compound & space group & method & result & measured \\
\hline
Ba2Mn2Sb2O & P6_3/mmc, #194 & DFT-r2SCAN & density 5.54 g/cm³; energy above competing phases -45 meV/atom; cohesive energy 4.02 eV/atom & - \\
cubic perovskite rubidium tin bromide & - & r²SCAN+rVV10 & density 3.87 g/cm³; energy above competing phases 55 meV/atom; cohesive energy 3.01 eV/atom & - \\
lanthanum titanium nitride LaTiN2 & Pmmn, #59 & DFT-r2SCAN & density 6.37 g/cm³; energy above competing phases 16 meV/atom; cohesive energy 6.26 eV/atom; states at Fermi level 0.39 per eV per atom & - \\
lutetium copper telluride LuCuTe2 & P3m1, #156 & r²SCAN+rVV10 & density 7.63 g/cm³; energy above competing phases 32 meV/atom; cohesive energy 4.39 eV/atom & - \\
lithium beryllium chloride Li2BeCl4 & Fd-3m, #227 & DFT-r2SCAN & density 2.22 g/cm³; energy above competing phases 45 meV/atom; cohesive energy 3.59 eV/atom & - \\
half-Heusler TaIrGe & - & DFT-PBEsol & density 13.98 g/cm³ & - \\
manganese tungsten nitride Mn4WN5 & P6_3/mmc, #194 & DFT-r2SCAN & density 8.24 g/cm³; cohesive energy 5.07 eV/atom; states at Fermi level 0.24 per eV per atom & - \\
cubic Laves phase uranium dialuminide & - & DFT-r2SCAN & density 8.20 g/cm³; energy above competing phases 9 meV/atom; cohesive energy 4.49 eV/atom; states at Fermi level 0.87 per eV per atom & density 8.21 g/cm³ (MgCu2 type, directly measured, not X-ray density) \\
CsLa3O5 & R3m & DFT-r2SCAN & density 6.12 g/cm³; energy above competing phases 43 meV/atom; cohesive energy 6.21 eV/atom & - \\
La-Cu-Bi compound La3Cu3Bi4 & I-43d, #220 & DFT-PBE & density 9.24 g/cm³; energy above competing phases -20 meV/atom; cohesive energy 4.01 eV/atom & - \\
lanthanum sulfide La2S & P-3m1, #164 & DFT-PBE & density 5.28 g/cm³; energy above competing phases 163 meV/atom; cohesive energy 5.13 eV/atom; states at Fermi level 0.70 per eV per atom & - \\
silver copper chloride AgCuCl4 & P-1, #2 & r²SCAN+D4 & density 3.87 g/cm³; energy above competing phases 18 meV/atom & - \\
sodium terbium selenide NaTbSe2 & R-3m, #166 & r²SCAN+rVV10 & density 5.59 g/cm³; energy above competing phases -142 meV/atom & - \\
gadolinium dicarbide & P4_2/mnm, #136 & DFT-PBE & density 6.26 g/cm³; energy above competing phases 146 meV/atom; cohesive energy 6.53 eV/atom; states at Fermi level 0.52 per eV per atom & GdC2 (I4/mmm): density 6.94 g/cm³ (X-ray density) \\
La2EuS2F4 & I4/mmm & DFT-r2SCAN & density 5.82 g/cm³; energy above competing phases 25 meV/atom; cohesive energy 5.84 eV/atom; states at Fermi level 0.42 per eV per atom & - \\
zinc disulfate & P-1, #2 & DFT-PBE & density 2.82 g/cm³; energy above competing phases -27 meV/atom; cohesive energy 4.20 eV/atom & - \\
nickel molybdenum fluoride NiMoF6 & R-3, #148 & r²SCAN+U & density 4.33 g/cm³; energy above competing phases -28 meV/atom & - \\
calcium lead arsenide CaPb2As2 & R-3m, #166 & r²SCAN+rVV10 & density 7.06 g/cm³; energy above competing phases -93 meV/atom; cohesive energy 3.56 eV/atom; states at Fermi level 0.018 per eV per atom & - \\
PdSiBr7 & P-1, #2 & r²SCAN+rVV10 & density 4.21 g/cm³; cohesive energy 2.80 eV/atom & - \\
La2Ge2Te & I4/mmm, #139 & DFT-PBE & density 6.50 g/cm³; energy above competing phases 157 meV/atom; cohesive energy 4.58 eV/atom; states at Fermi level 0.48 per eV per atom & - \\
LaCoIr3B4 & P2 & DFT-r2SCAN & density 12.09 g/cm³; energy above competing phases 43 meV/atom; cohesive energy 6.66 eV/atom; states at Fermi level 0.27 per eV per atom & - \\
Mn2TaAs2F3 & Cm, #8 & r²SCAN+rVV10 & density 6.37 g/cm³; cohesive energy 4.62 eV/atom & - \\
sodium calcium tantalum oxide Na2Ca2Ta3O10 & I4/mmm, #139 & DFT-r2SCAN & density 6.21 g/cm³; energy above competing phases 72 meV/atom; cohesive energy 6.42 eV/atom; states at Fermi level 0.09 per eV per atom & - \\
lithium ferrophosphate & P4/n, #85 & r²SCAN+U+rVV10 & density 2.72 g/cm³; energy above competing phases 130 meV/atom & LiFePO4 (Pnma): density 3.5 g/cm³ \\
manganese platinum vanadium oxide Mn2PtVO6 & R3, #146 & r²SCAN+rVV10 & density 7.00 g/cm³; energy above competing phases 264 meV/atom; cohesive energy 5.31 eV/atom & - \\
MnBr2 & C2/m & r²SCAN+U & density 4.29 g/cm³; energy above competing phases 18 meV/atom & MnBr2 (P-3m1): density 4.385 g/cm³ (298 K, specific gravity 25/4 C) \\
sodium iron molybdenum oxide NaFeMoO5 & C2/c, #15 & DFT-r2SCAN & density 4.03 g/cm³; energy above competing phases 76 meV/atom; cohesive energy 5.16 eV/atom & - \\
titanium nickel telluride Ti6NiTe & Pm-3, #200 & DFT-PBE & density 6.00 g/cm³; energy above competing phases 48 meV/atom; cohesive energy 5.12 eV/atom; states at Fermi level 0.75 per eV per atom & - \\
barium copper oxide Ba2Cu3O5 & Imm2, #44 & DFT-r2SCAN & density 5.62 g/cm³; energy above competing phases 54 meV/atom; cohesive energy 4.57 eV/atom & - \\
C15 ZrCo2 & Fd-3m & DFT-PBE & density 8.46 g/cm³; energy above competing phases -49 meV/atom; cohesive energy 5.74 eV/atom; states at Fermi level 1.29 per eV per atom & density 8.46 g/cm³ \\
iron scandium oxide FeSc2O4 & I4_1/amd, #141 & r²SCAN+U & density 4.10 g/cm³; energy above competing phases 41 meV/atom & - \\
beta-trilithium arsenate & - & DFT-PBE & density 3.07 g/cm³; energy above competing phases -134 meV/atom; cohesive energy 4.47 eV/atom & density 3.07 g/cm³ (orthorhombic, 288 K) \\